| Crystal | Symmetry | Functional | Remark | Result | experiment |
|---|---|---|---|---|---|
| triclinic Gd3BiO7 | P-1, triclinic | r2SCAN and HSE06 | - | electronic permittivity 4.32; ionic permittivity 13.8; refractive index 2.08; birefringence 0.052; reflectance below the gap 0.123; electronic polarisability 19.8 Å³ per formula unit | - |
| monoclinic Ag2CdSiTe2Se2 | C2, monoclinic | r2SCAN and r2SCAN+rVV10 | - | electronic permittivity 8.24; ionic permittivity 2.77; refractive index 2.87; birefringence 0.121; reflectance below the gap 0.234; electronic polarisability 37.7 Å³ per formula unit | - |
| Ba2V2O7 | P-1 | HSE06 | - | electronic permittivity 3.51; refractive index 1.87; birefringence 0.114; reflectance below the gap 0.092; electronic polarisability 19.3 Å³ per formula unit | - |
| orthorhombic Ba3AlO4F | Pnma, orthorhombic | r2SCAN | - | electronic permittivity 3.39; ionic permittivity 12.3; refractive index 1.84; birefringence 0.031; reflectance below the gap 0.088; electronic polarisability 16.3 Å³ per formula unit | - |
| monoclinic Sb2OS2 (antimony oxysulfide) | C2/m, monoclinic | r2SCAN and r2SCAN+rVV10 | has imaginary modes | electronic permittivity 8.33; refractive index 2.89; birefringence 0.596; reflectance below the gap 0.236; electronic polarisability 18.6 Å³ per formula unit; highest polar longitudinal frequency 625 cm-1 | refractive index 2.74 (kermesite, at 589 nm, middle principal value) |
| beta-dicalcium silicate | - | HSE06 | - | electronic permittivity 2.98; refractive index 1.73; birefringence 0.024; reflectance below the gap 0.071; electronic polarisability 8.14 Å³ per formula unit | refractive index 1.715 (β (larnite), at 589 nm), size of the birefringence 0.023 (larnite, at 589 nm) |
| monoclinic CuMg5O6 | C2/m, monoclinic | r2SCAN and HSE06 | - | electronic permittivity 3.33; ionic permittivity 7.81; refractive index 1.83; birefringence 0.066; reflectance below the gap 0.085; electronic polarisability 11.7 Å³ per formula unit | - |
| tetragonal Ba3ZnON2 | P4/mmm, tetragonal | r2SCAN | - | electronic permittivity 5.84; ionic permittivity 49.2; refractive index 2.42; birefringence 0.503; reflectance below the gap 0.172; electronic polarisability 22.8 Å³ per formula unit | - |
| CuZnW2O8 | P1 | r2SCAN and HSE06 | - | electronic permittivity 4.70; ionic permittivity 11.5; refractive index 2.17; birefringence 0.206; reflectance below the gap 0.136; electronic polarisability 17.5 Å³ per formula unit | - |
| LaMoN3 | R3c | HSE06 | - | electronic permittivity 10.5; refractive index 3.24; birefringence 0.580; reflectance below the gap 0.279; electronic polarisability 11.9 Å³ per formula unit | - |
| CuAu-ordered Ga2AsP | - | r2SCAN | - | electronic permittivity 10.3; ionic permittivity 2.01; refractive index 3.21; birefringence 0.000; reflectance below the gap 0.276; electronic polarisability 15.5 Å³ per formula unit | - |
| Na3Y3(BO3)4 | P63mc | r2SCAN | - | electronic permittivity 2.62; ionic permittivity 5.83; refractive index 1.62; birefringence 0.003; reflectance below the gap 0.056; electronic polarisability 25.2 Å³ per formula unit | - |